According to RPBE//rev-vdW-DF2, RhCl(ads) on CO-precovered Rh(111) with a CO areal density of 4.0 × 10^14 cm⁻² (1.01 nm² cell) (remark: the same calculation in rev-vdW-DF2 missed its lab check on clean surfaces) has a formation energy relative to Rh(s), HCl(g) and H2(g) of 0.61 eV and a weakening of adsorption relative to the clean surface (positive if weaker) of 0.08 eV.
According to HISS, nitrogen substituting for oxygen in amorphous indium gallium zinc oxide (In:Ga:Zn = 1:4:1) (at an O site originally bonded to Ga at 1.91 Å, Zn at 1.92 Å, In at 2.44 Å, Fermi level at the conduction band minimum, against ½N2 and ½O2) (remark: a learned potential made the glass; not checked against measurements, and a related check on crystals missed; a single hole may be bound too weakly; one site in one model) has a formation energy of the defect in the 0 charge state of 4.43 eV.
According to RPBE//rev-vdW-DF2, cyclo[CH2CH2CH2CHCHCH] adsorbed on Si-terminated tetragonal WSi2(112) (remark: the same calculation in rev-vdW-DF2 missed its lab check) has a reaction energy of formation from gaseous CH4 and gaseous H2 of 6.04 eV.
At the HSE06 (relaxed in HSE06) level, substitutional F on the O site in amorphous In-Zn-O (In:Zn = 2:1) (at an O site originally bonded to In at 2.10 Å, In at 2.18 Å, In at 2.26 Å, In at 2.26 Å, Fermi level at the conduction band minimum, against ½F2 and ½O2) (remark: a learned potential made the glass; not checked against measurements; one site in one model) shows a formation energy of the defect in the +1 charge state of -1.56 eV.